Calculated properties

ordered Sn0.5Ge0.5Te0.25S0.25Se0.5 (Pm), 2:2 superlattice
functional: rev-vdW-DF2
volume: 26.2 Å³ per atom

ZrTi2PdSi4 (Pm)
functional: PET-OMat-S (machine-learned potential)
volume: 15.7 Å³ per atom

ordered Mg0.5Hg0.5O (P3m1)
functional: PBE
remark: doubtful: it includes the strain energy of another functional's geometry
ΔHf: -1.35 eV/atom

NbReP2 (Pmm2)
functional: revPBE
remark: doubtful: it includes the strain energy of another functional's geometry
ΔHf: -0.57 eV/atom

ScAlB2N4 (P3m1), 3 + 3 superlattice
functional: PBEsol
effective mass of electrons: 1.29 m_0

CsCl-type caesium bromide
functional: PBEsol
volume: 38.3 Å³ per atom

HfSnS2Se2 (P3m1)
functional: HSE06@PBE
calculated band gap: 1.26 eV

ordered InAs0.25P0.25Sb0.5 (Pc), 2:2 superlattice
functional: SevenNet-0 (machine-learned potential)
ΔHf: -0.14 eV/atom

Sb2SeTe2, atomically thin sheet, bilayer, one layer rotated by 180°, Te directly above Sb
functional: PBE+D3(BJ)
interlayer binding energy Eb of the two sheets: 0.412 J m⁻²

ordered AlTe0.5Se0.5, atomically thin sheet, bilayer, one layer rotated by 180°, Se at the hollow site
functional: PBEsol+D3(BJ)
calculated direct band gap: 1.710 eV

TcNi (P4/mmm), 3:3 superlattice
functional: PBEsol
calculated band gap: 0.00 eV

YIrAl (Imma)
functional: r2SCAN+rVV10
density of states N(E) averaged over approximately EF ± 0.4 eV: 0.575 states/eV per atom

Zr3CN (R-3)
functional: PET-OMat-S (machine-learned potential)
C44: 97.03 GPa

nickelous bromide, atomically thin sheet, bilayer, parallel stacking, Br above subsurface Br
functional: PBE+D3(BJ)
net magnetic moment μ: 0.67 μB per atom

MnPdNi2 (I-4m2)
functional: PBEsol
remark: not the ground state
highest spin magnetic moment among all atomic sites: 3.315 Bohr magnetons

ordered Mg0.25Cd0.25Zn0.5S (P3m1), 1:1 superlattice
functional: LDA
effective mass of electrons: 0.16 m_0

MgSiS3 (Cc)
functional: AM05
calculated band gap: 2.70 eV

ordered PbSnSTe0.5Se0.5 (Pm), 1:1 superlattice
functional: mBJ
calculated band gap: 0.54 eV

Ti2NbVSi3Pd (Pmm2), 1:1 superlattice
functional: PBEsol
average distance between Nb and its 12 nearest neighbours: 2.756 Å

LaPt2AlSi (P4/nmm)
functional: MACE-MPA-0 (machine-learned potential)
volume: 19.2 Å³ per atom

WSSe, atomically thin sheet
functional: MACE-MPA-0 (machine-learned potential)
remark: doubtful: it includes the strain energy of another functional's geometry
ΔHf: -0.69 eV/atom

MoSeTe, atomically thin sheet
functional: LDA
calculated direct band gap: 1.448 eV

In4P2SbAs (Pmm2), 1 + 1 superlattice
functional: PBEsol
ΔHf: -0.14 eV/atom

ordered AlP0.75As0.25 (Amm2)
functional: PBE
effective mass of electrons: 0.31 m_0